Simulation summary

We ran r²SCAN on an intermetallic ErNi4Au(111) slab in F-43m (terminated by 3 Ni, with Er beneath) and found that its work function is 4.79 eV.
We ran r²SCAN on the (110) surface of ErAl2 in Fd-3m (ending in half a plane of Al over ErAl) and found that its surface energy is 1.48 J/m².
We ran PBE0 on Ge on Al's site next to Mg on Al's site in alpha-Al2O3 in R-3c (remark: some electrons of Ge_Al–Mg_Al(-3) may be the host's own) and found that its binding energy (positive if they attract) (Ge_Al(-2) + Mg_Al(-1) → Ge_Al–Mg_Al(-3)) is -0.64 eV.
We ran r2SCAN+rVV10 on a self-trapped electron in CsCdBr3 in P63/mmc and found that its trapping energy is 0.41 eV, its level below conduction band is 1.56 eV, its distortion energy is 1.15 eV and its hopping barrier is 0.20 eV.
We ran r2SCAN+rVV10 on dibismuth tritelluride in P-3m1 and found that its exfoliation energy is 17.4 meV/Å², its exfoliation energy is 58 meV/atom and its exfoliation energy from a better stacking is 19.2 meV/Å².
When F on S's site in Ag2HgSnTe3S in Cm is calculated with r2SCAN+rVV10 with HSE06 band edges (remark: further charges may be stable), the transition level above valence band (+1/-1) is 0.54 eV and the transition level below conduction band (+1/-1) is 0.01 eV.
When the (201) surface of orthorhombic Sb2Se3 in Pnma (ending in Se over Sb) is calculated with r2SCAN+rVV10, the calculated gap at face is 0.84 eV.
We ran r²SCAN on a BaCu2GeS4(10-10) slab in P3121 (terminated by half a layer of S, with Ge beneath and, on the other side, terminated by half a layer of S, with S and Cu beneath) and found that its mean surface energy is 0.58 J/m², its filled surface states above valence top is 0.16 eV, its empty surface states below conduction bottom is 0.31 eV and its mean tensile surface stress averaged over directions is 0.3 N/m.
When the (10-10) surface of Zr3Ti3SiAs2 in P-62m (ending in Zr over As) is calculated with r²SCAN, the surface energy is 1.96 J/m².
When a V_Al center in chalcopyrite Ga0.5Al0.5P (optimal growth conditions for forming the defect) is calculated with r2SCAN with HSE06 band edges (remark: further charges may be stable), the formation energy with Fermi level at valence band top (charge -3) is 7.56 eV.
When As vacancy in chalcopyrite BeSiAs2 in I-42d is calculated with r2SCAN with HSE06 band edges, the zero phonon line (electron capture at charge +1) is 1.02 eV, the relaxation energy (electron capture at charge +1) is 0.22 eV, the mean phonon energy (electron capture at charge +1) is 33 meV, the lower bound on the Huang Rhys factor (electron capture at charge +1) is 6.9, the classical barrier to nonradiative capture (electron capture at charge +1) is 0.71 eV and the emission peak if radiative (electron capture at charge +1) is 0.80 eV.
When the (001) surface of Ge in P43212 (ending in half a plane of Ge over Ge, Ge, Ge and Ge) is calculated with r²SCAN, the calculated gap at face is 0.57 eV.